DFT results

compound; system; functional; remark; formation energy of the Cu vacancy [eV]; formation energy of the Cu self-interstitial [eV]
Cu self-diffusion along the coincidence interface of Cu(111) with Ta-terminated trigonal Ta2N(0001); 13:9 lattice match, 13.9° rotation, strains of -1.2% and -1.2% in Ta2N; r2SCAN; "this method missed its lab check; an idealized interface"; 0.22; 2.43